{"formula": "ZrNi4Ag", "sg": "F-43m, #216", "case": "Ag_Ni^0, 24-site supercell, all Δμ = 0 relative to the elemental phases", "xc": "DFT (r2SCAN)", "formation energy E_f [eV]": 1.27}
{"formula": "In5Ga3P8", "sg": "Cm", "case": "neutral O interstitial, 32-atom cell, from the pure elements", "xc": "vdW-DF-cx", "remark": "doubtful: it includes the strain energy of another functional's geometry", "formation energy E_f [eV]": -1.79}
{"formula": "AgAl", "sg": "P21/m", "case": "neutral O interstitial, 32-atom cell, Ag-rich", "xc": "hybrid DFT (HSE06)", "remark": "doubtful: it includes the strain energy of another functional's geometry", "formation energy E_f [eV]": -2.80}
{"formula": "Ba2TiMoO6", "sg": "I4/mmm, #139", "case": "V_O^0, 30-site supercell, all Δμ = 0 relative to the elemental phases", "xc": "hybrid DFT (HSE06)", "remark": "doubtful: it includes the strain energy of another functional's geometry", "formation energy E_f [eV]": 5.91}
{"formula": "ZnCrPO5", "sg": "P-1, #2", "case": "V_O^0 (site 1 of 3), 32-site supercell, all Δμ = 0 relative to the elemental phases", "xc": "DFT (PBEsol)", "formation energy E_f [eV]": 4.25}
{"formula": "ZrPtGa2", "sg": "Pnma", "case": "neutral Pt vacancy, 32-atom cell, from the pure elements", "xc": "hybrid DFT (HSE06)", "remark": "doubtful: it includes the strain energy of another functional's geometry", "formation energy E_f [eV]": 3.03}
{"formula": "BaPbZr2O6", "sg": "Cm, #8", "case": "H_i^0, 30-site supercell, all Δμ = 0 relative to the elemental phases", "xc": "r2SCAN+rVV10", "formation energy E_f [eV]": 1.62}
{"formula": "NbPt12Al3", "sg": "P4/mmm, #123", "case": "V_Pt^0 (site 4 of 5), 32-site supercell, all Δμ = 0 relative to the elemental phases", "xc": "hybrid DFT (HSE06)", "remark": "doubtful: it includes the strain energy of another functional's geometry", "formation energy E_f [eV]": 1.99}
{"formula": "Ti4Ni2P3", "sg": "Amm2", "case": "neutral Ti vacancy (site 2 of 3), 36-atom cell, from the pure elements", "xc": "DFT (PBEsol)", "formation energy E_f [eV]": 2.25}
{"formula": "Ga2BP3", "sg": "P3m1, #156", "case": "V_Ga^0 (site 4 of 4), 48-site supercell, all Δμ = 0 relative to the elemental phases", "xc": "hybrid DFT (HSE06)", "remark": "doubtful: it includes the strain energy of another functional's geometry", "formation energy E_f [eV]": 4.18}
{"formula": "CdHg6Te7", "sg": "P1", "case": "neutral Hg interstitial, 28-atom cell, from the pure elements", "xc": "DFT (r2SCAN)", "remark": "doubtful: it includes the strain energy of another functional's geometry", "formation energy E_f [eV]": 1.71}
{"formula": "Ge3Si2C", "sg": "P3m1", "case": "neutral Si-on-Ge antisite (next to 1 C), 54-atom cell, from the pure elements", "xc": "SevenNet-0 (machine-learned potential)", "formation energy E_f [eV]": -0.37}
{"formula": "Rb2Ni3S4", "sg": "Fmmm, #69", "case": "S_Ni^0 (site 2 of 2), 36-site supercell, all Δμ = 0 relative to the elemental phases", "xc": "hybrid DFT (HSE06)", "formation energy E_f [eV]": 3.03}
{"formula": "Ti3ZnN", "sg": "P63/mmc", "case": "neutral N-on-Zn antisite, 30-atom cell, from the pure elements", "xc": "optPBE-vdW", "remark": "doubtful: it includes the strain energy of another functional's geometry", "formation energy E_f [eV]": 0.41}
{"formula": "TiAgCuAl9", "sg": "P4mm, #99", "case": "V_Al^0 (next to 8 Al, 2 Cu and 2 Ti), 24-site supercell, all Δμ = 0 relative to the elemental phases", "xc": "DFT (PBEsol)", "formation energy E_f [eV]": 1.28}
{"formula": "ordered Ge0.5Si5.5C", "sg": "Cm, #8", "case": "V_Si^0 (site 11 of 11), 28-site supercell, all Δμ = 0 relative to the elemental phases", "xc": "DFT (r2SCAN)", "formation energy E_f [eV]": 2.44}